DFT results

Crystal  Case  Theory  Remark  Barrier for the wall to step through the defect (easier direction) [eV]  Barrier for the wall to step through the defect (harder direction) [eV]  Highest overall climb for the wall to pass the defect (easier direction) [eV]  Highest overall climb for the wall to pass the defect (harder direction) [eV]
wurtzite AlN with a nitrogen vacancy at a 180° domain wall on the (10-10) plane  the zigzag inversion boundary IDB*, charge +1, one defect per 93 Å² of wall, wall moving held flat  PBEsol on r2SCAN+rVV10 geometries  not checked against measurements; uncorrected for its images' field, which can attract the wall  2.460  2.683  3.076  3.092